{"compound": "rutile titanium dioxide", "method": "DFT-r2SCAN", "remark": "doubtful: it includes the strain energy of another functional's geometry", "heat of formation [eV atom⁻¹]": -3.36, "measured": "formation enthalpy = -944 kJ/mol (rutile, 298 K)"}
{"compound": "NbSi4C5", "space_group": "I-4m2, No. 119", "system": "-0.5% uniaxial strain along [001]", "method": "BLYP", "mean density of states in a window of roughly ±0.2 eV centred on EF [states/eV per atom]": 0.333}
{"compound": "breithauptite (nickel antimonide)", "space_group": "P6_3/mmc, No. 194", "system": "-2% biaxial strain in the (0001) plane", "method": "DFT-r2SCAN", "a-axis lattice constant [angstrom]": 3.847, "lattice constant c [angstrom]": 5.221, "ρ [g/cm^3]": 8.954, "mean nearest-neighbour distance [angstrom]": 2.576, "smallest first-neighbour distance of nickel [angstrom]": 2.576, "distance from Ni to its farthest first-shell neighbor [angstrom]": 2.611, "measured": "unstrained NiSb (NiAs type, P63/mmc): a = 3.94, c = 5.14 Å; unstrained NiSb (breithauptite, P63/mmc): density = 8.74 g/cm³ (X-ray density)"}
{"compound": "Ti4C3N", "space_group": "R-3m", "system": "-3% biaxial strain in the (0001) plane", "method": "DFT-PBE", "mean density of states in a window of roughly ±0.2 eV centred on EF [states/eV per atom]": 0.236, "strain energy [meV/atom]": 34.72, "average in-plane stress (σxx + σyy)/2 (tensile > 0) [GPa]": -19.09}